Simulation summary

According to r²SCAN, La₅Si₃O (space group P6₃/mcm, hexagonal) has a bare conduction-electron plasma energy E_p of 1.87 eV, a minimum Drude plasma frequency over polarization directions of 1.64 eV, a lowest plasmon energy ħω_pl of 12.69 eV, an α_s (opaque sample) of 54 %, a luminous transmittance of a 10 nm thick film of 29 % and a width of the hyperbolic region of 0.00 eV.

According to r²SCAN, Ti2MoMn (space group P4/mmm) has a bare conduction-electron plasma energy E_p of 3.74 eV, a minimum Drude plasma frequency over polarization directions of 1.89 eV, a lowest plasmon energy ħω_pl of 13.96 eV, a −Re(ε)/Im(ε) at a wavelength of 633 nm of 0.13, an α_s (opaque sample) of 39 % and a luminous transmittance of a 10 nm thick film of 20 %.

According to r²SCAN, BaPdGe₃ (space group I4mm, tetragonal) has a bare conduction-electron plasma energy E_p of 5.00 eV, a minimum Drude plasma frequency over polarization directions of 3.89 eV, a lowest plasmon energy ħω_pl of 12.72 eV, an α_s (opaque sample) of 42 %, a luminous transmittance of a 10 nm thick film of 27 % and a width of the hyperbolic region of 0.00 eV.

According to r²SCAN, Ta₆Mn₅Ru (space group Immm, orthorhombic) has a bare conduction-electron plasma energy E_p of 4.29 eV, a minimum Drude plasma frequency over polarization directions of 4.21 eV, a lowest plasmon energy ħω_pl of 22.59 eV, an α_s (opaque sample) of 45 %, a luminous transmittance of a 10 nm thick film of 11 % and a width of the hyperbolic region of 0.00 eV.

According to r²SCAN, MgPdCu₄ (space group F-43m, cubic) has a bare conduction-electron plasma energy E_p of 6.16 eV, a −Re(ε)/Im(ε) at a wavelength of 633 nm of 0.49, an α_s (opaque sample) of 29 %, a luminous transmittance of a 10 nm thick film of 24 % and a mean ε2 over 800–2500 nm (interband only, no Drude term) of 43.

At the r²SCAN level, MgSc₆S₈ (space group Fm-3m, cubic) shows a bare conduction-electron plasma energy E_p of 4.60 eV, a lowest plasmon energy ħω_pl of 2.04 eV, an optical transparency window width ΔE above the plasmon of 1.21 eV, a −Re(ε)/Im(ε) at a wavelength of 633 nm of 0.50, an α_s (opaque sample) of 53 % and a luminous transmittance of a 10 nm thick film of 92 %.

According to r²SCAN, Sr2Cu3Au (space group Fmmm) has a bare conduction-electron plasma energy E_p of 4.61 eV, a minimum Drude plasma frequency over polarization directions of 4.00 eV, a lowest plasmon energy ħω_pl of 7.32 eV, a −Re(ε)/Im(ε) at a wavelength of 633 nm of 0.47, an α_s (opaque sample) of 40 % and a luminous transmittance of a 10 nm thick film of 40 %.

According to r²SCAN, CaNiRhAs2 (space group I-4m2) has a bare conduction-electron plasma energy E_p of 3.93 eV, a minimum Drude plasma frequency over polarization directions of 3.64 eV, a lowest plasmon energy ħω_pl of 16.65 eV, an α_s (opaque sample) of 46 %, a luminous transmittance of a 10 nm thick film of 32 % and a width of the hyperbolic region of 0.00 eV.